First-principles data

Compound  Space group  Case  Method  Remark  Result
ordered ScAs₀.₇₅P₀.₂₅  Pm3̄m, #221  -  LDA  -  mean atomic volume 19 Å³ per atom
ordered Al₀.₇₅In₀.₂₅N  Pm3̄m, #221  neutral interstitial O atom (Oᵢ), 32-atom cell, from the pure elements  SevenNet-0 (machine-learned potential)  -  formation enthalpy -0.8 eV
TaNb3C4  Pm-3m  -  LAK  -  mean atomic volume 11 Å³ per atom
Ag4 Li1 Mg3  Im3̄m, #229  Li-site Mn (Mn_{Li}), 1 in 4  r2SCAN  -  DOS within ~0.4 eV of EF 0.317 states/eV per atom; near-EF spin polarization -11.57 %; net spin magnetisation per cell 4.146 Bohr magnetons; largest local spin magnetic moment μ_spin 4.293 Bohr magnetons
As1 Br3 Ca2 P2 Si2  Cm, #8  -  PBEsol  doubtful: the cell and its end members may not have kept one structure  mixing energy relative to Ca₂Si₂As₃Br₃ and Ca₂Si₂P₃Br₃ in the Cm structure 6.352 meV per atom
CsCl-type YCu(110) surface  -  12.3 Å film  r2SCAN  -  DOS within ~0.2 eV of EF 0.734 states/eV per atom
Sc3Al2N5  I4/mmm  O substituting for N (next to 4 Al and 2 Sc), 20% O  BLYP  -  calculated largest gap near EF 0.935 eV; calculated HOMO-LUMO energy gap ΔEHL 0.000 eV
Se  P3₁21, #152  neutral interstitial Li atom (Liᵢ), 27-atom cell, from the pure elements  PBE+D3(BJ)  -  formation enthalpy -0.6 eV
Al1 Ga1 In2 P4  P4̄2m, #111  -  PBE+D3  -  largest normal-mode wavenumber at the simulation cell's Brillouin-zone center 404.7 1/cm; mixing energy relative to In₃GaP₄ and Al₃GaP₄ in the P4̄3m structure 8.381 meV per atom
Hf2 Nb1 O8 Zr1  Amm2, #38  -  PW91  doubtful  DOS within ~0.4 eV of EF 0.305 states/eV per atom
Ca2 Ge2 Sn1  P4/mbm, #127  neutral antisite Sn on the Ca sublattice (Sn_{Ca}), 30-atom cell  SCAN  -  DOS within ~0.4 eV of EF 0.396 states/eV per atom
In4GaAlP6  P1  Pb substituting for In (site 1 of 4), 1 in 16  vdW-DF2  doubtful: it includes the strain energy of another functional's geometry  substitution energy 1.3 eV
Al1 As1 Ga1 N1(112̄0) surface  P3m1, #156  3.6 Å film  PBE  -  ionization potential 5.3 eV
ordered Mg₀.₇₅Zn₀.₂₅Te  P4̄3m, #215  Mg-site Al (Al_{Mg}), 1 in 12  AM05  doubtful  net spin magnetisation per cell 0.250 Bohr magnetons; largest local spin magnetic moment μ_spin 0.028 Bohr magnetons
Ge1 Mg2 O6 Sn1  R3, #146  -  PBE  doubtful  orientationally averaged effective hole mass (harmonic average) 2.262 m₀
PtPdCo2SiGe3  Pm  -  MACE-MPA-0 (machine-learned potential)  -  incompressibility 149 GPa
Sr7Ca  Fm-3m  -  MACE-MPA-0 (machine-learned potential)  -  mixing energy relative to Sr and Ca in the Fm3̄m structure 8.592 meV per atom; isotropic Poisson ratio (VRH) 0.279; longitudinal sound speed in the polycrystalline material 2.985 km/s; shear sound speed (polycrystalline) 1.652 km/s; θD from the mean sound velocity 145.5 K
Al2 Ga2 P1 Sb3  P4̄m2, #115  neutral interstitial H atom (Hᵢ), 32-atom cell, from the pure elements  MACE-MPA-0 (machine-learned potential)  -  formation enthalpy 1.1 eV
As1 In1 Pt2(100) surface  Pmn2₁, #31  3.7 Å film  PBE  -  DOS within ~0.2 eV of EF 0.633 states/eV per atom
Ag1 Zr1  R3̄m, #166  Zr-site Hf (Hf_{Zr}), 1 in 16  PBEsol  -  substitution energy 0.1 eV
Au2 Ca2 Pb1(100) surface  P4/mbm, #127  7.9 Å film  WC  -  calculated VBM–CBM gap 0.0 eV
Al2 In1 P3  P3m1, #156  Al-site Sn (Sn_{Al}) (site 1 of 2), 1 in 8  MACE-MPA-0 (machine-learned potential)  -  substitution energy 1.4 eV
YScPt2Bi2  P-4m2  Se substituting for Bi (site 2 of 2), 1 in 8  r2SCAN  doubtful  substitution energy 0.4 eV
Hf2Zr3NbN6  P2/m  O substituting for N (next to 1 Hf, 1 Nb and 4 Zr), 1 in 12  PBEsol  -  DOS within ~0.4 eV of EF 0.327 states/eV per atom